DFT results

Calculations on a C atom (bonded to 3 H and C; 3.6 Å above the adsorbate-free surface's top heavy atom) of intact adsorbed AlEt3 on dehydrated amorphous SiO$_{2}$ surface exposing strained silicon atoms and bearing 1.4 free OH groups per square nanometer (adsorbate coverage of 0.69 per nm²) with HSE06 ΔSCF on r2SCAN+rVV10 geometries (remark: its lab check passed, but had no case like this; one small patch, and a learned potential made the glass; the surface is metastable, as it has a lower form; at best metastable, as a reacted form is lower) yield a core-level C 1s binding energy (from the vacuum level of the adsorbate-free surface, calibrated to one measured line) of 289.54 eV.

Calculations on a C atom (in C4F5; bonded to 2 C, and to Si of the surface) of reacted hexafluorobutadiene (split into C4F5 (on Si) and F (on Si)) on Si(100)-(2×1), with one F on each dimer atom (coverage 0.85 per nm²) with HSE06 ΔSCF on r2SCAN+rVV10 geometries (remark: its lab check passed, but had no case like this; other products may be lower) yield a core-level C 1s binding energy (from the vacuum level of the adsorbate-free surface, calibrated to one measured line) of 290.91 eV.